We ran DFT-PBEsol on ScGaAlN3 in Imm2 and found that its lowest Γ-point phonon frequency excluding acoustic modes (imaginary reported as negative) is 162.2 cm^-1, its mean high-frequency relative permittivity is 7.904 and its long-wavelength refractive index n_∞ averaged over polarisation directions is 2.811.

When Hf₂C in P3̄1m is calculated with PET-OMat-S (machine-learned potential), the lowest Γ-point phonon frequency excluding acoustic modes (imaginary reported as negative) is 97.42 cm^-1.

When PbSi₃CGe₃ in Amm2 (keeping the SnSi₃CGe₃ lattice) is calculated with DFT-PBEsol, the lowest Γ-point phonon frequency excluding acoustic modes (imaginary reported as negative) is 32.65 cm^-1.

We ran DFT-r2SCAN on BaAg2GeSSe3 in P1 and found that its lowest Γ-point phonon frequency excluding acoustic modes (imaginary reported as negative) is 35.73 cm^-1.

We ran DFT-PBEsol on Ga3Al5As4Bi4 in R3m (remark: metallic, and in good metals electrons carry most of the heat; the lattice part leaves out scattering by electrons, so may be too high) and found that its lowest Γ-point phonon frequency excluding acoustic modes (imaginary reported as negative) is 20.01 cm^-1, its mean phonon thermal conductivity κ_ph at a temperature of 300 K is 6.561 W/(m K), its in-plane (⊥ c) lattice thermal conductivity at 300 K is 7.990 W/(m K) and its direction-averaged lattice contribution to the thermal conductivity at 300 K with every element isotopically pure is 6.586 W/(m K).

We ran DFT-PBEsol on Sr₄Sb₂O in I4mm (+2.4% biaxial strain in (001), no Poisson relaxation) and found that its lowest Γ-point phonon frequency excluding acoustic modes (imaginary reported as negative) is 61.42 cm^-1.

We ran DFT-PBEsol on scheelite-type calcium molybdenum oxide (under uniaxial strain of +1.5% in the [110] direction) and found that its lowest Γ-point phonon frequency excluding acoustic modes (imaginary reported as negative) is 106.6 cm^-1.

We ran DFT-PBEsol on AlIn₃GeO₈ in Cm (keeping the AlGa₃GeO₈ lattice) and found that its lowest Γ-point phonon frequency excluding acoustic modes (imaginary reported as negative) is 51.71 cm^-1, its mean high-frequency relative permittivity is 4.270 and its long-wavelength refractive index n_∞ averaged over polarisation directions is 2.067.

We ran MACE-MPA-0 (machine-learned potential) on CaZrIr2 in P4/mmm (-4.5% biaxial strain in the (001) plane, other dimensions held) and found that its lowest Γ-point phonon frequency excluding acoustic modes (imaginary reported as negative) is 89.68 cm^-1.

When IrCuAl4 in I422 is calculated with PET-OMat-S (machine-learned potential), the lowest Γ-point phonon frequency excluding acoustic modes (imaginary reported as negative) is 114.2 cm^-1.

When CdZn₂In₂O₆ in R3m (pressure: 10 GPa) is calculated with DFT-r2SCAN, the lowest Γ-point phonon frequency excluding acoustic modes (imaginary reported as negative) is 30.73 cm^-1.

When Gd3ScN in Pm-3m is calculated with DFT-HSE06, the lowest Γ-point phonon frequency excluding acoustic modes (imaginary reported as negative) is 65.43 cm^-1.

When 27R-SiC in R3m (+1.6% biaxial strain in the (0001) plane, other dimensions held) is calculated with DFT-r2SCAN, the lowest Γ-point phonon frequency excluding acoustic modes (imaginary reported as negative) is 103.0 cm^-1, the mean high-frequency relative permittivity is 6.698, the long-wavelength refractive index n_∞ averaged over polarisation directions is 2.588 and the refractive index difference n_e − n_o is 0.022. Experiment gives unstrained SiC (3C, F-43m) an electronic permittivity of 6.52 (index squared extrapolated to zero photon energy, refractive index extrapolation). Experiment gives unstrained SiC (P63mc) a refractive index of 2.68 (single crystal, single value for birefringent crystal). Experiment gives unstrained SiC (phase not stated) a size of the birefringence of 0.043 (single crystal, at 589 nm).

We ran rVV10 on SnWMoS6 in Cm and found that its lowest Γ-point phonon frequency excluding acoustic modes (imaginary reported as negative) is 37.98 cm^-1.

We ran DFT-HSE06 on SrCaAuSb in F4̄3m (under uniaxial strain of +1.5% in the [100] direction) and found that its lowest Γ-point phonon frequency excluding acoustic modes (imaginary reported as negative) is 41.29 cm^-1.

When Pt₂Au₃ in R3̄m ((0001) plane strained biaxially by +2%) is calculated with DFT-r2SCAN, the lowest Γ-point phonon frequency excluding acoustic modes (imaginary reported as negative) is 35.91 cm^-1.